r2SCAN-D4/SMD//B3LYP-D4 with 12 explicit outer waters gives [Hf(OH)6]²⁻(aq) + C2H5NO2(aq) ⇌ [Hf(C2H3NO2)(OH)4]²⁻(aq) + 2 H2O (ligand, in any protonation state: acetohydroxamate) (remark: not checked against measurements, and ωB97M-V/SMD's mean absolute error on binding constants is 2.5 log units; a structure keeps a stray imaginary mode) a decadic logarithm of Keq at 25 °C of 5.6. r2SCAN-D4/SMD//B3LYP-D4 with no outer waters gives the aqueous equilibrium [MoO3(OH)]⁻ + C6H6O3 ⇌ [MoO3(C6H5O3)(H2O)]⁻ (ligand, in any protonation state: maltolate) (remark: not checked against measurements, and ωB97M-V/SMD's mean absolute error on binding constants is 9.3 log units) a decadic logarithm of Keq at 25 °C of 0.4.